Remeika phase La3Rh4Sn13
functional: r2SCAN
unscreened Drude plasma frequency ħω_p: 1.88 eV
lowest plasmon excitation energy: 14.15 eV
fraction of incident sunlight absorbed by an opaque specimen: 40 %
visible light transmittance of a 10 nm film: 16 %
average interband ε₂ between 800 and 2500 nm: 45

orthorhombic BaCu2AlS4 (I222)
functional: HSE06
magnitude of the largest Cu magnetic moment within atomic spheres: 0.28 μ_B

triclinic Zr2MoO6 (P-1)
functional: r²SCAN+U
modulus of rigidity: 107 GPa
Young's modulus: 279 GPa
Poisson ratio: 0.30
mass density: 6.08 g cm⁻³
modulus of hydrostatic compression: 224 GPa
AU: 0.84

tetragonal V7Pd (I4/mmm)
functional: r2SCAN
calculated band-gap energy: 0.0 eV

Ca2Rh4Ga3Ge (P-4m2)
functional: r2SCAN
mean Bader effective charge QB of Ca: 1.45 e
mean Bader effective charge QB of Rh: -0.95 e
mean Bader effective charge QB of Ga: 0.28 e
mean Bader effective charge QB of Ge: 0.09 e

trigonal NaSrSmCl6 (P-31c)
functional: r²SCAN+rVV10
remark: 4f levels left out
energy above the convex hull: 55 meV/atom
mass density: 3.02 g cm⁻³

orthorhombic Mg3Pd2Ga9 (Immm)
functional: r2SCAN
avg. Bader vol. (Mg): 6.7 Å3
avg. Bader vol. (Pd): 20.4 Å3
avg. Bader vol. (Ga): 19.7 Å3

Co3InSn5 (P6/mmm)
functional: r2SCAN
real part of the dielectric constant at a wavelength of 633 nm: -9.1
imaginary dielectric function ε2(633 nm): 30